When Au<sub>3</sub>Cu<sub>3</sub>Sn<sub>2</sub> intermetallic (Pmm2, #25) is calculated with PBEsol, the N(E) within ~0.2 eV of E<sub>F</sub> is 0.264 states/eV per atom.
We ran PBE on Co<sub>3</sub>Fe intermetallic (Pm-3m, #221) and found that its N(E) within ~0.2 eV of E<sub>F</sub> is 1.037 states/eV per atom, its spin polarization around the Fermi energy is -65.70 %, its G<sub>H</sub> is 84.91 GPa, its Young's modulus (Voigt–Reuss–Hill average) is 223.3 GPa, its elastic constant C<sub>11</sub> is 262.4 GPa and its elastic constant C<sub>12</sub> is 170.4 GPa.
When chromium molybdenum boride (CrMoB<sub>8</sub>) (C2/m, #12) is calculated with PBEsol, the N(E) within ~0.2 eV of E<sub>F</sub> is 0.104 states/eV per atom.
When GeSi<sub>2</sub>C<sub>2</sub>Sn (P3m1, #156) is calculated with rev-vdW-DF2, the N(E) within ~0.2 eV of E<sub>F</sub> is 0.306 states/eV per atom.
When T-La2CuO4 (I4/mmm) (+2% uniaxial strain along [001], other dimensions held) is calculated with LDA, the N(E) within ~0.2 eV of E<sub>F</sub> is 0.155 states/eV per atom.
When MnNiP (P-62m) is calculated with PBEsol, the N(E) within ~0.2 eV of E<sub>F</sub> is 0.597 states/eV per atom, the spin polarization around the Fermi energy is -62.32 % and the largest local magnetic moment (spin contribution) is 2.168 μB.
When K2TaF4Cl2 (P4/mmm) is calculated with PBE (remark: doubtful), the N(E) within ~0.2 eV of E<sub>F</sub> is 0.679 states/eV per atom.
When CuInTe2 (C2/m) (-0.5% biaxial strain in the (100) plane) is calculated with PBE+D4, the N(E) within ~0.2 eV of E<sub>F</sub> is 0.630 states/eV per atom, the average Fermi velocity is 6.096 10⁵ m/s, the E<sub>strain</sub> is 0.196 meV per atom and the mean in-plane stress σ<sub>∥</sub> (positive = tensile) is -0.403 GPa.
We ran RPBE on NbAs2 (I4/mmm) and found that its N(E) within ~0.2 eV of E<sub>F</sub> is 0.493 states/eV per atom and its average Fermi velocity is 7.884 10⁵ m/s.
When La2Y2Si3 (P-6m2) is calculated with PBEsol, the N(E) within ~0.2 eV of E<sub>F</sub> is 0.983 states/eV per atom.
We ran PW91 on cobalt silver gallium antimonide (CoAgGaSb) (Pmn2<sub>1</sub>, #31) and found that its N(E) within ~0.2 eV of E<sub>F</sub> is 0.604 states/eV per atom.
When ThHg<sub>2</sub> intermetallic (P6<sub>3</sub>/mmc, #194) (biaxial ε<sub>∥</sub> = -3.6%, (10-10) plane) is calculated with WC, the N(E) within ~0.2 eV of E<sub>F</sub> is 0.606 states/eV per atom.